| Crystal | Symmetry | Functional | ΔH_f [eV per atom] |
|---|---|---|---|
| Zr2Ti3ZnSb3 | P63/mcm | PBE | -0.55 |
| KCu2NbS4 | Ama2 | r2SCAN | -1.00 |
| hexagonal HfBe2 | P6/mmm, hexagonal | PBE | -0.17 |
| monoclinic LiMnScF7 | Cc, monoclinic | r²SCAN+U | -3.45 |
| Zn2AlAsN4 | I-4 | r²SCANh | -0.53 |
| rhombohedral SmMnO3 | R-3, rhombohedral | r²SCAN+U | -2.97 |
| orthorhombic FeTa3O2 | Cmcm, orthorhombic | PBE | -0.79 |
| ScNbVB6 | P-6m2 | r2SCAN | -0.85 |
| triclinic FeAu(CO3)2 | P-1, triclinic | r2SCAN | -1.15 |
| tetragonal Cr2CoP | I-42m, tetragonal | PBE | -0.34 |
| hexagonal Ta2CAs | P63/mmc, hexagonal | r2SCAN | -0.67 |
| rhombohedral BiMg2AlO6 | R3, rhombohedral | r2SCAN | -2.32 |